wurtzite-type Al0.75Y0.25N(0001) capacitor with Zr-terminated ZrN(111) electrodes at zero bias, 8 cation monolayers, alloy ordered with zigzag chains of the minor cation, misfit taken up by straining the rocksalt ZrN, atomically abrupt interfaces, no domain walls, numbering starts at the interface with negative polarization charge | r²SCAN+rVV10 (remark: not checked against measurements) | cation ⟨q_Bader⟩ in cation layer 1 2.21 e | cation ⟨q_Bader⟩ in cation layer 2 2.27 e | cation ⟨q_Bader⟩ in cation layer 3 2.28 e | cation ⟨q_Bader⟩ in cation layer 4 2.28 e | cation ⟨q_Bader⟩ in cation layer 5 2.28 e | cation ⟨q_Bader⟩ in cation layer 6 2.28 e
a shorted capacitor of polar (Pca21) HfO2 (001) between Mo(110) electrodes, 8 cation planes thick, bcc Mo strained to fit the film, abrupt single-domain model, polarization counted from cubic fluorite, with 1/2 O removed and 1/2 N added for each outermost cation at its top interface, polarized toward the top interface, planes counted from the interface that the polarization points away from | r²SCAN+rVV10 (remark: not checked against measurements) | cation ⟨q_Bader⟩ in cation layer 1 2.44 e | cation ⟨q_Bader⟩ in cation layer 2 2.66 e | cation ⟨q_Bader⟩ in cation layer 3 2.66 e | cation ⟨q_Bader⟩ in cation layer 4 2.66 e | cation ⟨q_Bader⟩ in cation layer 5 2.66 e | cation ⟨q_Bader⟩ in cation layer 6 2.66 e
short-circuited TiN(111)/Pca2_1-Hf0.5Zr0.5O2(001)/TiN(111) heterostructure with each electrode terminated by its Ti plane, 8 cation planes thick, ordered alloy, rock-salt TiN strained to fit the film, abrupt single-domain model, polarization counted from cubic fluorite, with Ta in place of the metal of the electrode's first plane at its top interface, polarized toward the top interface, planes counted from the interface that the polarization points away from | r²SCAN+rVV10 (remark: not checked against measurements) | cation ⟨q_Bader⟩ in cation layer 1 2.22 e | cation ⟨q_Bader⟩ in cation layer 2 2.67 e | cation ⟨q_Bader⟩ in cation layer 3 2.67 e | cation ⟨q_Bader⟩ in cation layer 4 2.67 e | cation ⟨q_Bader⟩ in cation layer 5 2.67 e | cation ⟨q_Bader⟩ in cation layer 6 2.67 e
a shorted capacitor of wurtzite Al0.67Sc0.33N (0001) between Al(111) electrodes, 8 cation planes thick, ordered alloy with zigzag chains of the rarer cation, fcc Al strained to fit the film, abrupt single-domain model, polarized from bottom to top, with one N vacancy in the outermost layer at the top interface, one per 55 Å², neutral cell, planes counted from the interface that the polarization points away from | r²SCAN+rVV10 (remark: not checked against measurements; an electrode reconstructed) | cation ⟨q_Bader⟩ in cation layer 1 2.22 e | cation ⟨q_Bader⟩ in cation layer 2 2.23 e | cation ⟨q_Bader⟩ in cation layer 3 2.22 e | cation ⟨q_Bader⟩ in cation layer 4 2.23 e | cation ⟨q_Bader⟩ in cation layer 5 2.23 e | cation ⟨q_Bader⟩ in cation layer 6 2.23 e